* a-Si–C (13 at.% Si and 87 at.% C, 3.067 g/cm3): r²SCAN+rVV10 (remark: a learned potential made the glass) modulus of elasticity 509 GPa, average atomic coordination 3.77, mean bond distance 1.638 Å, formation energy E_f 0.602 eV/atom, scalar pressure 4.7 GPa
* amorphous C80B15Si5 at 2.995 g/cm³: r²SCAN+rVV10 (remark: a learned potential made the glass) modulus of elasticity 535 GPa, average atomic coordination 3.85, mean bond distance 1.600 Å, formation energy E_f 0.540 eV/atom, scalar pressure 6.1 GPa